Calculations on Y2SSe2 (C2/m, monoclinic) with PET-MAD-S 1.6 (machine-learned potential) yield a bulk modulus K of 45 GPa.
Calculations on Ta4NbW (C2/m) with PET-MAD-S 1.6 (machine-learned potential) yield a bulk modulus K of 140 GPa.